KGeClF2 (P21/m) / r2SCAN / formation energy from the elements -2.25 eV/atom